Simulation summary

diffusion of Hf along the coincidence interface between Cu(111) and N-terminated TiN(111), 4:3 coincidence cell, rotation angle 30°, TiN strained by -2.4% and -2.4% by DFT (r2SCAN) (remark: this method missed its lab check; an idealized interface; may depend on the cell's width) → activation energy in the easiest direction minus the bulk value 2.16 eV, effective boundary activation energy with segregation, Qgb + E_seg, minus the bulk activation energy (lowest-Q direction) -0.64 eV